DFT results

1. Mo3SSe5 (Cm): GLLB-SC theoretical smallest direct gap 1.778 eV
2. HfCoNiSi2 (I-4m2), (100) face, 5.5 Å slab: r2SCAN theoretical energy gap 0.00 eV
3. MoSSe (P-3m1), nanosheet, layer count 4: LDA E_vac − E_CBM 4.19 eV
4. TlGa3Ge4Te4 (Cm), nanosheet, layer count 1: revPBE+D3(BJ) (remark: doubtful) E_vac − E_CBM 4.26 eV
5. In4TeSSe2 (Cm): r²SCAN+D3(BJ) effective mass of electrons 0.11 m0
6. cubic LaH2, (110) face, 9.9 Å slab: r2SCAN near-Fermi-level density of states (DOS, window half-width ≈ 0.2 eV) 0.300 states/eV per atom
7. ordered CdSe0.5Te0.5 (R3m), (11-20) face, 6.7 Å slab: LDA theoretical energy gap 1.43 eV
8. PdAl2 (Fm-3m), (311) surface, 7.1 Å film: PBEsol surface energy σ 1.71 J/m²
9. CuAl2-type CrSb2 (I4/mcm): PBE near-Fermi-level density of states (DOS, window half-width ≈ 0.4 eV) 0.688 states/eV per atom, spin polarization near EF 22.43 %, largest on-site spin moment 2.229 μB [lab value: CrSb2 (marcasite/loellingite type, Pnnm): ordered moment 1.94 μB (for Cr, 4 K, neutron diffraction)]
10. Si3C2Ge (Pmm2), B substituting for Si (site 2 of 4), 1 in 12: PBEsol near-Fermi-level density of states (DOS, window half-width ≈ 0.4 eV) 0.112 states/eV per atom
11. In2GaAl2Sb5 (Imm2), (100) face, 6.8 Å slab: PBE E_vac − E_CBM 4.49 eV
12. wurtzite ZnS, (11-20) face, 3.8 Å slab: r2SCAN ionisation energy 6.55 eV [lab value: ZnS (phase not stated): ionisation energy 7.5 eV]
13. TaNbVN3 (P3m1), Na substituting for Ta, 1 in 4: LDA ΔE_sub 4.24 eV
14. orthorhombic MnCoSi, (010) face, 3.6 Å slab: PBEsol average distance from each atom to its closest neighbor 2.342 angstrom, slab thickness d between the centres of the outermost atoms 2.178 angstrom, minimum atomic pair distance r_min 2.323 angstrom
15. pyrite-type NiS2, substitutional Cl on the S site (ClS), sublattice concentration 1/16: LDA near-Fermi-level density of states (DOS, window half-width ≈ 0.4 eV) 0.685 states/eV per atom
16. Mo6SbS8 (R-3): r2SCAN near-Fermi-level density of states (DOS, window half-width ≈ 0.4 eV) 0.350 states/eV per atom
17. ordered Ge0.25Si0.75 (Pmn21), (100) face, 3.9-Å-thick slab passivated with hydrogen: HSE06@PBE E_vac − E_CBM 2.61 eV
18. Al3GaPBi2Sb (Cm): PBEsol+D3 (remark: doubtful: it includes the strain energy of another functional's geometry) formation energy -0.07 eV atom⁻¹
19. Ni2B (I4/mcm): WC near-Fermi-level density of states (DOS, window half-width ≈ 0.4 eV) 0.651 states/eV per atom
20. ordered Si0.5Sn0.5 (Amm2), (010) face, 12.7-Å-thick slab passivated with hydrogen: LDA theoretical smallest direct gap 0.873 eV
21. YScO3 (R3c), (11-20) face, 11.1 Å slab: PBEsol surface energy σ 1.32 J/m²
22. FeB (Pnma), (001) face, 7.9 Å slab: PBE near-Fermi-level density of states (DOS, window half-width ≈ 0.2 eV) 0.645 states/eV per atom, spin polarization near EF -45.46 %, largest on-site spin moment 1.790 μB
23. cuprite (Cu2O): HSE06 theoretical energy gap 1.93 eV [lab value: band gap 2.0 eV (0 K)]
24. BiSbTe4 (C2/m), (010) surface, 9.2 Å film: PBE E_vac − E_CBM 3.97 eV